Computed values

As measured, AlP (F-43m) has a bulk modulus of 95 GPa. Calculations on wurtzite AlP with r²SCAN yield a bulk modulus B of 90 GPa.